First-principles data

| Formula | Symmetry | Functional | Result |
|---|---|---|---|
| monoclinic sodium lanthanum cerium telluride (Na3La2CeTe6) | C2/m, #12 | r2SCAN+rVV10 | number of 5d electrons per lanthanum atom in filled states 1.8; number of 4f electrons per lanthanum atom in filled states 0.2; occupied La 4f band center relative to the valence band maximum -1.53 eV; number of 5d electrons per cerium atom in filled states 1.8; number of 4f electrons per cerium atom in filled states 1.2; occupied Ce 4f band center relative to the valence band maximum -0.13 eV |
| Pd6Pt2Ge | P-1 | r2SCAN | number of 4d electrons per palladium atom in filled states 9.3; palladium 4d band centre (filled states only, Fermi level at zero) -2.63 eV; number of 5d electrons per platinum atom in filled states 9.0; platinum 5d band centre (filled states only, Fermi level at zero) -3.16 eV; number of 4s electrons per germanium atom in filled states 1.4; germanium 4s band centre (filled states only, Fermi level at zero) -9.28 eV |
| tetragonal LaInSn2 intermetallic | P4/mmm, #123 | r2SCAN | number of 5p electrons per indium atom in filled states 1.7; indium 5p band centre (filled states only, Fermi level at zero) -2.95 eV; number of 5s electrons per tin atom in filled states 1.5; tin 5s band centre (filled states only, Fermi level at zero) -6.98 eV; number of 5p electrons per tin atom in filled states 2.4; tin 5p band centre (filled states only, Fermi level at zero) -2.54 eV |
| monoclinic BaIn3Bi2 intermetallic | C2/m, #12 | r2SCAN+rVV10 | number of 5p electrons per barium atom in filled states 6.0; barium 5p band centre (filled states only, Fermi level at zero) -14.13 eV; number of 5s electrons per indium atom in filled states 1.4; indium 5s band centre (filled states only, Fermi level at zero) -4.76 eV; number of 5p electrons per indium atom in filled states 1.8; number of 6s electrons per bismuth atom in filled states 1.8 |
| tetragonal lithium thallium calcium fluoride (LiTlCaF6) | P42nm, #102 | r2SCAN | number of 6s electrons per thallium atom in filled states 0.6; occupied Tl 6s band center relative to the valence band maximum -4.25 eV; number of 6p electrons per thallium atom in filled states 0.5; occupied Tl 6p band center relative to the valence band maximum -2.14 eV; number of 2p electrons per fluorine atom in filled states 5.7; occupied F 2p band center relative to the valence band maximum -1.14 eV |
| V4Fe4Ir5 | I4/m | r2SCAN | number of 3d electrons per vanadium atom in filled states 3.9; vanadium 3d band centre (filled states only, Fermi level at zero) -2.32 eV; number of 3d electrons per iron atom in filled states 6.6; iron 3d band centre (filled states only, Fermi level at zero) -2.99 eV; number of 5d electrons per iridium atom in filled states 8.0; iridium 5d band centre (filled states only, Fermi level at zero) -3.62 eV |
| orthorhombic ScMnNi intermetallic | Imma, #74 | r2SCAN | number of 3d electrons per scandium atom in filled states 2.0; scandium 3d band centre (filled states only, Fermi level at zero) -1.82 eV; number of 3d electrons per manganese atom in filled states 5.7; manganese 3d band centre (filled states only, Fermi level at zero) -2.49 eV; number of 3d electrons per nickel atom in filled states 8.8; nickel 3d band centre (filled states only, Fermi level at zero) -2.23 eV |
| orthorhombic K2BiWO4(PO4) | Ibca, #73 | r2SCAN | number of 5d electrons per tungsten atom in filled states 3.2; occupied W 5d band center relative to the valence band maximum -3.64 eV; number of 3p electrons per phosphorus atom in filled states 1.0; occupied P 3p band center relative to the valence band maximum -4.77 eV; number of 2p electrons per oxygen atom in filled states 5.0; occupied O 2p band center relative to the valence band maximum -2.31 eV |
| rhombohedral Ba2PtZn6Al intermetallic | R-3m, #166 | r2SCAN | number of 5p electrons per barium atom in filled states 6.0; barium 5p band centre (filled states only, Fermi level at zero) -14.09 eV; number of 5d electrons per platinum atom in filled states 9.4; platinum 5d band centre (filled states only, Fermi level at zero) -3.58 eV; number of 3d electrons per zinc atom in filled states 10; zinc 3d band centre (filled states only, Fermi level at zero) -7.52 eV |
| Sc2Rh5CuSi2 | P4/mbm | r2SCAN | number of 3d electrons per scandium atom in filled states 1.7; scandium 3d band centre (filled states only, Fermi level at zero) -2.72 eV; number of 4d electrons per rhodium atom in filled states 8.4; rhodium 4d band centre (filled states only, Fermi level at zero) -2.88 eV; number of 3d electrons per copper atom in filled states 9.7; copper 3d band centre (filled states only, Fermi level at zero) -2.31 eV |
| tetragonal CaNbRu2 intermetallic | P4/mmm, #123 | r2SCAN | number of 4d electrons per niobium atom in filled states 4.0; niobium 4d band centre (filled states only, Fermi level at zero) -2.97 eV; number of 4d electrons per ruthenium atom in filled states 7.6; ruthenium 4d band centre (filled states only, Fermi level at zero) -2.05 eV |
| rhombohedral scandium zirconium nitride (ScZrN2) | R-3m, #166 | r2SCAN | number of 3d electrons per scandium atom in filled states 1.5; scandium 3d band centre (filled states only, Fermi level at zero) -4.01 eV; number of 4d electrons per zirconium atom in filled states 2.3; zirconium 4d band centre (filled states only, Fermi level at zero) -4.42 eV; number of 2p electrons per nitrogen atom in filled states 4.2; nitrogen 2p band centre (filled states only, Fermi level at zero) -4.71 eV |
| orthorhombic yttrium gallium sulfide (Y3GaS) | Cmcm, #63 | r2SCAN+rVV10 | number of 4d electrons per yttrium atom in filled states 2.0; yttrium 4d band centre (filled states only, Fermi level at zero) -2.09 eV; number of 4s electrons per gallium atom in filled states 1.2; gallium 4s band centre (filled states only, Fermi level at zero) -6.11 eV; number of 4p electrons per gallium atom in filled states 2.6; gallium 4p band centre (filled states only, Fermi level at zero) -1.52 eV |
| tetragonal yttrium tin antimonide (Y8SnSb5) | I-4, #82 | r2SCAN+rVV10 | number of 5s electrons per antimony atom in filled states 1.5; antimony 5s band centre (filled states only, Fermi level at zero) -9.90 eV; number of 5p electrons per antimony atom in filled states 3.8; antimony 5p band centre (filled states only, Fermi level at zero) -3.12 eV |
| orthorhombic molybdenum chromium arsenide (MoCrAs2) | Imm2, #44 | r2SCAN | number of 4p electrons per arsenic atom in filled states 3.5; arsenic 4p band centre (filled states only, Fermi level at zero) -4.18 eV |
| orthorhombic Ba6Ge5N2 | Pmmn, #59 | r2SCAN | number of 5p electrons per barium atom in filled states 6.0; barium 5p band centre (filled states only, Fermi level at zero) -13.74 eV; number of 4s electrons per germanium atom in filled states 1.6; germanium 4s band centre (filled states only, Fermi level at zero) -7.88 eV; number of 4p electrons per germanium atom in filled states 3.1; germanium 4p band centre (filled states only, Fermi level at zero) -1.91 eV |